Simulation summary

rock-salt VC by WC => mean density of states in a window of roughly ±0.2 eV centred on EF 0.548 states/eV per atom, average Fermi velocity 4.784 10⁵ m/s, polycrystalline shear modulus in the Voigt-Reuss-Hill approximation 226.2 GPa, Young's modulus (Voigt–Reuss–Hill average) 551.2 GPa, second-order elastic constant C11 696.5 GPa, second-order elastic constant C12 141.2 GPa; vs experiment: shear modulus 157 GPa (298 K), Young's modulus 434 GPa (ceramic, 298 K, self-bonded sintered compact)
monoclinic ordered Sn0.5Ge0.3Si0.2 (space group Cm, no. 8) by PET-MAD-S 1.6 (machine-learned potential) => E_f 0.1 eV/atom
trigonal ordered In0.5Al0.5N (space group P3m1, no. 156) by GW (G0W0@PBE) => calculated band gap 1.8 eV; vs experiment: In0.5Al0.5N (alloy, wurtzite, P63mc): optical gap 2.56 eV (film, sputtered on sapphire, degenerate n-type 10^20-10^21 cm-3, Burstein-Moss shifted)
cubic TaMnPtAl (space group F-43m, no. 216) by RPBE => mean density of states in a window of roughly ±0.2 eV centred on EF 0.690 states/eV per atom, average Fermi velocity 2.441 10⁵ m/s, spin polarisation near the Fermi level 58.56 %, largest atomic spin magnetic moment 0.893 μB